Calculated properties

At the r2SCAN level, Co$_8$N (Fm$\bar{3}$m) shows an in-plane strain for the best simple symmetry-conserving match to the (0001) surface of hexagonal BN of 1.4 %.